DFT-r2SCAN run on GdBiO₃ (space group Cm, #8), neutral vacant oxygen site (site 2 of 4), 30-atom supercell, referenced to the pure elements finished: defect formation enthalpy ΔH_f = 4.53 eV
DFT-r2SCAN run on La₂Y₃LuO₉ (space group P3m1, #156), neutral vacant oxygen site (site 8 of 9), 45-atom supercell, referenced to the pure elements finished: defect formation enthalpy ΔH_f = 7.03 eV
DFT (LDA) run on CaMg₂AsSb (space group P3m1, #156), neutral native magnesium interstitial, 45-atom supercell, referenced to the pure elements (remark: doubtful: it includes the strain energy of another functional's geometry) finished: defect formation enthalpy ΔH_f = 1.33 eV
DFT (LDA) run on HfPdNiAl (space group P-3m1), neutral Pd-on-Hf antisite, 32-atom cell, from the pure elements (remark: doubtful: it includes the strain energy of another functional's geometry) finished: defect formation enthalpy ΔH_f = 2.02 eV
PET-MAD-S 1.6 (machine-learned potential) run on La₂RuSi (space group R3m, #160), neutral boron in an interstitial position, 28-atom supercell, referenced to the pure elements finished: defect formation enthalpy ΔH_f = 0.75 eV
DFT-PBEsol run on Pb₇Bi₄Se₁₃ (space group P1̄, #2), neutral selenium antisite on the bismuth site (site 1 of 2), 48-atom supercell, referenced to the pure elements finished: defect formation enthalpy ΔH_f = 1.73 eV
DFT-r2SCAN run on TiPdGe (space group F4̄3m, #216), neutral vacant palladium site, 48-atom supercell, referenced to the pure elements finished: defect formation enthalpy ΔH_f = 2.22 eV
DFT-HSE06 run on La₂CdZnAs₂O₂ (space group P4̄m2, #115), neutral vacant zinc site, 32-atom supercell, referenced to the pure elements (remark: doubtful: it includes the strain energy of another functional's geometry) finished: defect formation enthalpy ΔH_f = 1.79 eV
r2SCAN+rVV10+SOC run on MgSn₄Te₅ (space group C2/m, #12), neutral vacant tin site (site 1 of 2), 30-atom supercell, referenced to the pure elements (remark: doubtful: it includes the strain energy of another functional's geometry) finished: defect formation enthalpy ΔH_f = 0.63 eV
r2SCAN+D3(BJ) run on Rh₇In₃ (space group P1̄, #2), neutral vacant indium site (next to 12 Rh), In-rich case, periodic cell with 30 atoms finished: defect formation enthalpy ΔH_f = 3.70 eV
MACE-MPA-0 (machine-learned potential) run on Tc₂P₃ (space group C2/m, #12), neutral vacant phosphorus site (site 3 of 3), P-rich case, periodic cell with 30 atoms finished: defect formation enthalpy ΔH_f = 1.92 eV
DFT-HSE06 run on SnSi₅C₆ (space group Pmm2, #25), neutral silicon antisite on the carbon site (site 1 of 4), 48-atom supercell, referenced to the pure elements finished: defect formation enthalpy ΔH_f = 3.85 eV
WC run on SrLaCuTe3 (space group P-1), neutral La-on-Sr antisite, 36-atom cell, from the pure elements (remark: doubtful: it includes the strain energy of another functional's geometry) finished: defect formation enthalpy ΔH_f = 0.50 eV
DFT-r2SCAN run on Mg₂RhIn₃ (space group Pmma, #51), neutral magnesium antisite on the indium site (8-fold site), 24-atom supercell, referenced to the pure elements finished: defect formation enthalpy ΔH_f = 0.29 eV
PET-OMAD-S (machine-learned potential) run on CoSi₄ (space group P3₁21, #152), neutral vacant silicon site (site 3 of 3), Si-rich case, periodic cell with 30 atoms finished: defect formation enthalpy ΔH_f = 1.90 eV
PET-OMAD-S (machine-learned potential) run on Sn₂GeSi (space group I4̄2d, #122), neutral vacant germanium site, 32-atom supercell, referenced to the pure elements finished: defect formation enthalpy ΔH_f = 1.62 eV